r2SCAN+rVV10 predicts that the (011) surface of Na4Li3Ba8AgTe8F8 (space group Pmm2) has an E<sub>surf</sub> of 0.58 J/m2. r2SCAN+rVV10 gives the (0 0 1) facet of beta-germanium(IV) selenide (space group P2<sub>1</sub>/c) an E<sub>surf</sub> of 0.11 J/m2. In the lab, Tb3Ni7B2 (P63/mmc) shows a saturation moment per atom of 2.22 μB (4.2 K, at 7 T). r²SCAN gives Tb<sub>3</sub>Ni<sub>7</sub>B<sub>2</sub> (space group P6<sub>3</sub>/mmc) (remark: 4f moments left out) a net magnetization of 0.00 Bohr magnetons per atom. r²SCAN predicts that Cu<sub>7</sub>Si<sub>2</sub> (space group C2/c) has a modulus of elasticity in shear of 55 GPa and a Young's modulus of 148 GPa.